{"compound": "Ru(0001) with adsorbed cyclo-C(CH2)CHCHCHCH", "method": "rev-vdW-DF2", "shortest bond from adsorbate C to surface Ru [Å]": 2.16, "longest C-C bond length within the adsorbate [Å]": 1.48}